crystal	space group	case	theory	remark	result
bixbyite diindium trioxide	Ia-3, cubic	substitutional zinc on the indium site (Zn_In)	PBE0	the host may rearrange around Zn_In(+1)	donor level (+1/0) above E_v 0.99 eV
alpha-Al2O3	R-3c	Cl on O's site next to F on O's site	HSE06 hybrid DFT	-	transition level (+2/0) above E_v 6.81 eV; transition level (+2/0) below E_c 1.30 eV; transition level (0/-2) above E_v 7.59 eV; transition level (0/-2) below E_c 0.52 eV
ZnMg2O3	Cmc2_1, orthorhombic	vacancy on the oxygen sublattice (V_O), Wyckoff position 4a (0, 0.33, 0.89)	r²SCAN with HSE06 band edges	further charges may be stable	number of unpaired electrons in the +2 charge state 0.00; number of unpaired electrons in the +1 charge state 1; number of unpaired electrons in the 0 charge state 0.00
Ru3YbB2 (0001)	P6/mmm, hexagonal	a half layer of YbB2 termination above 3 Ru	r2SCAN meta-GGA	-	scalar surface stress ½ Tr f (positive if tensile) -0.6 N/m
Al3GaSb4	P-43m, cubic	substitutional carbon on the antimony site (C_Sb)	HSE06 hybrid DFT	-	acceptor ionization energy (0/-1) 0.04 eV; acceptor level (0/-1) below E_c 1.08 eV
marcasite-type RuAs2	Pnnm	(010) surface, ending in As over Ru, from the bulk band edges	r2SCAN meta-GGA	-	VBM depth below vacuum 5.6 eV
AgSnO5As (11-1)	C2/c, monoclinic	Ag termination above O, from the bulk band edges	HSE06 hybrid DFT	-	VBM depth below vacuum 7.6 eV
calcite-type GaBO3	R-3c	(10-11) surface, ending in half a plane of BO over O, from the bulk band edges	r2SCAN meta-GGA	-	VBM depth below vacuum 8.3 eV
AgSbI	P-1, triclinic	-	r²SCAN+rVV10	-	minimum Ag–Sb interatomic distance 2.77 Å; minimum Ag–I interatomic distance 2.80 Å
Cu0.75Ag2.25PS4	Pmn2_1, orthorhombic	random solid solution	r2SCAN meta-GGA	-	V/N 20 Å3/atom
two-layer pseudowollastonite (monocalcium silicate)	-	substitutional dysprosium on the calcium site (Dy_Ca), at (0.09, 0.24, 0.5), Wyckoff 8f, defect E_form minimized over allowed chemical potentials	r²SCAN with HSE06 band edges	-	midgap formation energy -0.93 eV
NbAg3S4	P-43m, cubic	substitutional titanium on the niobium site (Ti_Nb)	r²SCAN+rVV10 with HSE06 band edges	further charges may be stable	number of unpaired electrons in the 0 charge state 1; number of unpaired electrons in the -1 charge state 0.00